Simulation summary

monolayer H-terminated Si(111) (one H per top Si atom) after uptake of a further 6.9 H atoms per nm², removal of one surface atom as SiH2(g), 1.15 nm² supercell; HSE06//r2SCAN+rVV10 (remark: not checked against measurements; a rebuilt layer, which a real surface needn't reach; an upper bound); removal energy at the easiest site found, with any ligands taken from the surface: 2.23 eV
H-covered Pd(111) at a coverage of 11.4 H atoms/nm², starting from the clean surface, removal of one surface atom as Pd(g), 0.79 nm² supercell; r2SCAN+rVV10 (remark: not checked against measurements; an upper bound; its electronic state is in doubt; r2SCAN+rVV10's magnetism here may be an artefact); removal energy at the easiest site found, with any ligands taken from the surface: 5.60 eV
alpha-cristobalite SiO₂(101) initially bearing 4.9 × 10¹⁴ F/cm², with one O replaced by 2 F at each of 1.8 × 10¹⁴ sites/cm², removal of one surface atom as SiF4(g), 1.63 nm² supercell; r2SCAN+rVV10 (remark: not checked against measurements; an upper bound); removal energy at the easiest site found, with any ligands taken from the surface: 2.67 eV
structurally rearranged OH-functionalized amorphous InGaZnO₄ that has adsorbed 6.9 HCl molecules per square nanometer, removal of one surface atom as GaCl3(g), 1.16 nm² supercell; RPBE//r2SCAN+rVV10 (remark: not checked against measurements; a rebuilt layer, which a real surface needn't reach; an upper bound; one patch of a glass that a learned potential made); removal energy at the easiest site found, with any ligands taken from the surface: 2.44 eV
clean InP(110) surface after uptake of 2.7 H atoms/nm², removal of one surface atom as InH(g), 1.47 nm² supercell; RPBE//r2SCAN+rVV10 (remark: not checked against measurements; an upper bound); removal energy at the easiest site found, with any ligands taken from the surface: 2.74 eV
initially uncovered monoclinic-phase HfO₂ (1̄11) facet following adsorption of 5.3 HBr per square nanometre, removal of one surface atom as HfBr4(g), 1.31 nm² supercell; RPBE//r2SCAN+rVV10 (remark: not checked against measurements; a rebuilt layer, which a real surface needn't reach; an upper bound); removal energy at the easiest site found, with any ligands taken from the surface: 1.18 eV
(101̄0)-oriented β-phase Si₃N₄ with 3 Cl in place of each of 4.5 N atoms per nm² of its originally bare surface, removal of one surface atom as SiCl4(g), 1.32 nm² supercell; r2SCAN+rVV10 (remark: not checked against measurements; a rebuilt layer, which a real surface needn't reach; an upper bound); removal energy at the easiest site found, with any ligands taken from the surface: 5.25 eV
Si₀.₅Ge₀.₅(100)(2×1) with one Cl per dimer atom, after Cl-to-F exchange of 0.8 Cl/nm², removal of one surface atom as SiF(g), 1.23 nm² supercell; r2SCAN+rVV10 (remark: not checked against measurements; an upper bound; one random arrangement of the alloy); removal energy at the easiest site found, with any ligands taken from the surface: 5.62 eV
(010) surface of NiSi (indexed in Pnma with b as the shortest axis), initially clean, following adsorption of 7.1 chlorine atoms per nm², removal of one surface atom as NiCl2(g), 1.13 nm² supercell; RPBE//r2SCAN+rVV10 (remark: not checked against measurements; a rebuilt layer, which a real surface needn't reach; an upper bound; the starting surface has a lower form); removal energy at the easiest site found, with any ligands taken from the surface: 2.93 eV
initially clean bixbyite Y₂O₃(111) with 1.5 O atoms per nm² each replaced by 2 Cl, removal of one surface atom as YCl3(g), 1.94 nm² supercell; rev-vdW-DF2//r2SCAN+rVV10 (remark: not checked against measurements; an upper bound); removal energy at the easiest site found, with any ligands taken from the surface: 7.97 eV
Br-covered Ir(111) at a coverage of 3.9 Br atoms/nm², starting from the clean surface, removal of one surface atom as IrBr3(g), 0.76 nm² supercell; rev-vdW-DF2//r2SCAN+rVV10 (remark: not checked against measurements; an upper bound); removal energy at the easiest site found, with any ligands taken from the surface: 8.20 eV
H-covered Al(110) at a coverage of 17.8 H atoms/nm², starting from the clean surface, removal of one surface atom as AlH3(g), 0.90 nm² supercell; RPBE//r2SCAN+rVV10 (remark: not checked against measurements; a rebuilt layer, which a real surface needn't reach; an upper bound); removal energy at the easiest site found, with any ligands taken from the surface: 1.24 eV
Cl/Ge(100), coverage 6.3 Cl nm⁻², adsorbed on the clean p(2×2) buckled-dimer reconstruction, removal of one surface atom as GeCl4(g), 1.28 nm² supercell; RPBE//r2SCAN+rVV10 (remark: not checked against measurements; an upper bound); removal energy at the easiest site found, with any ligands taken from the surface: 2.58 eV
F-adsorbed diamond(100) (θ = 11.9 F/nm², clean starting surface: 2×1, symmetric dimers), removal of one surface atom as CF2(g), 1.01 nm² supercell; HSE06//r2SCAN+rVV10 (remark: not checked against measurements; an upper bound; r2SCAN+rVV10's magnetism here may be an artefact); removal energy at the easiest site found, with any ligands taken from the surface: 7.71 eV
AlN(0001), with NH2 on three in four of the top Al atoms and NH3 on the rest, after adsorbing 4.0 HF per nm², removal of one surface atom as AlF3(g), 1.00 nm² cell; rev-vdW-DF2//r2SCAN+rVV10 (remark: not checked against measurements; an upper bound; the polar slab has an unscreened field); removal energy at the easiest site found, with any ligands taken from the surface: 7.95 eV
H-covered Cu(110) at a coverage of 1.4 H atoms/nm², starting from the clean surface, removal of one surface atom as Cu(g), 0.72 nm² supercell; r2SCAN+rVV10 (remark: not checked against measurements; an upper bound); removal energy at the easiest site found, with any ligands taken from the surface: 4.51 eV